6-layer stack of BN in Ab Bc Ab Bc Ca Bc stacking, sites lettered from the bottom, anions in capitals; optB86b-vdW (remark: not checked against measurements; this method probably binds layers somewhat too strongly); interlayer binding energy Eb per interface: 25.66 meV/Å²
diamond cubic Si (Fd-3m), In on Si's site next to Te on Si's site, charge 0, spin 1/2, about C3v symmetry, nucleus: Si with 4 Si at 2.36 Å, 4.48 Å from the atom with the most spin, mean of 3 alike; HSE06 (remark: the cell is far too small for this state; the isotropic part lacks core polarization); ²⁹Si HFC Axx (principal value of smallest magnitude): -21.6 MHz; intermediate-magnitude principal value of the ²⁹Si hyperfine tensor: -21.7 MHz; largest-magnitude principal value of the ²⁹Si hyperfine tensor: -21.8 MHz
NiAl (Pm-3m), Be on Al's site, rich limits set by the pure elements or spontaneous vacancies, ignoring other compounds; PBEsol on r2SCAN geometries (remark: not checked against measurements); heat of solution of bulk beryllium at the Ni-rich limit: -0.57 eV; heat of solution of bulk beryllium at the Al-rich limit: 0.55 eV
Si3N4, Si knock-on, β-Si3N4 structure, bonded to 4 N, 182-atom cell at 0 K, kicked about 3° off [0001], 31° from pointing at a bonded neighbour, on a line that passes 0.1 Å from the Si atom 2.9 Å ahead, one trajectory after a recoil of 106 eV; RPBE on r2SCAN geometries (remark: not checked against measurements); trajectory's peak potential energy above that of the defect-free crystal: 72.50 eV
4H-SiC (P63mc), Sc on Si's site next to Sc on Si's site, on the quasi-cubic site of Si and the quasi-cubic site of Si, net spin 1 μB at charge -1 and 0 μB at charge -2; HISS (remark: the pair isn't bound at some charges; such values missed their lab check); vertical emission energy for radiative electron capture at charge state -1: 2.02 eV; E_opt (vertical), electron photoionization to the conduction band from charge -2: 2.87 eV; vertical luminescence energy for valence-band hole capture, initial defect charge -2: 0.81 eV; vertical absorption energy for exciting a valence band electron to the defect at charge -1: 1.66 eV
Al/Ru-terminated RuAl(110) with N in a subsurface interstitial position, the most weakly bound atom of an adsorbed layer of 5.3 N atoms/nm² (4 per cell), with the others left on the surface, most stable site 2.15 to 4.3 Å deep; BEEF-vdW on rescaled rev-vdW-DF2 geometries (remark: the same calculation in rev-vdW-DF2 missed its lab check on pure metals); energy relative to the adsorbed state N*: 1.00 eV
InAlP2 (P-4m2) with S on 3.12% of the P sites (6.8×10²⁰ cm⁻³), ordered alloy, periodic array of neutral dopants, at the undoped r2SCAN lattice, no spin-orbit coupling; HSE06 on r2SCAN geometries (remark: not checked against measurements); rms electron–defect scattering matrix element of the dopant multiplied by supercell volume Ω, for q = 1.11 Å⁻¹ at 0.14 eV from the conduction band edge: 77 eV Å³
diffusion of the pair of substitutional C and a vacancy on Si sites along the (211) twin boundary in C11b WSi2; RPBE (remark: not checked against measurements); segregation energy of the defect from the WSi2 lattice interior (negative = trapped at the boundary): -1.08 eV